Simulation summary

[PBEsol] CuAu-I InAlAs2, P = 2 GPa: conduction-band effective mass = 0.07 m0
[PBEsol] Rb3SbF6 (R3), -1% (0001) biaxial strain: conduction-band effective mass = 1.90 m0
[rVV10] O (P4_12_12), P = 2 GPa: conduction-band effective mass = 1.37 m0
[PBEsol] GaAl4AsSb4 (Cm): conduction-band effective mass = 0.20 m0
[HSE06] LuAgS2 (I41md), at 3 GPa: conduction-band effective mass = 0.27 m0
[PBEsol] Be2HgZnTeSe3 (Cm), +0.8% (001) biaxial strain: conduction-band effective mass = 0.10 m0
[r2SCAN] Mg3Al2SiO8 (Cm): conduction-band effective mass = 0.38 m0
[vdW-DF-cx] CaB2O4 (Cccm): conduction-band effective mass = 1.17 m0
[HISS] C8H5ClN4 (P-1), at 3 GPa: conduction-band effective mass = 1.19 m0
[r2SCAN+D3(BJ)] SrBi2O4 (C2/m), -2% (100) biaxial strain: conduction-band effective mass = 0.50 m0
[PBEsol] Cs2AuAs (Cmcm), lattice fixed to that of Cs2AuSb: conduction-band effective mass = 0.28 m0
[rVV10] C6H17AsN2O5 (P-1) (remark: doubtful: the cell isn't fully relaxed): conduction-band effective mass = 0.96 m0
[SOGGA] C4H5N3O2 (P1), +1% uniaxial strain along [010] (remark: doubtful): conduction-band effective mass = 2.96 m0
[r2SCAN] Al2TiO5 (Pnnm), on the lattice of Al2SiO5: conduction-band effective mass = 2.12 m0
[r2SCAN+D3(BJ)] C7H8S (P2_1): conduction-band effective mass = 1.37 m0
[HSE06+D3] CBr4 (C2/c), P = 8 GPa: conduction-band effective mass = 1.22 m0
[r2SCAN] Lu3CuO6 (P-1): conduction-band effective mass = 1.67 m0
[r2SCAN] Mg3SnSi2O8 (C2/m), +1% (100) biaxial strain: conduction-band effective mass = 2.31 m0
[r2SCAN] TaIrCuIn (F-43m): conduction-band effective mass = 1.15 m0
[HSE06+D3] C6H11NO2 (Pna2_1), P = 4 GPa (remark: doubtful: the cell isn't fully relaxed): conduction-band effective mass = 1.77 m0
[GAM] chalcopyrite ZnGeP2 (I-42d) (remark: doubtful): conduction-band effective mass = 0.27 m0
[LDA] Ga2CuAgO4 (P-6m2): conduction-band effective mass = 0.42 m0
[BEEF-vdW] CsHgN3O6 (R3): conduction-band effective mass = 0.35 m0
[r2SCAN] CdZnTe2 (P-4m2), +3% uniaxial deformation along [110]: conduction-band effective mass = 0.10 m0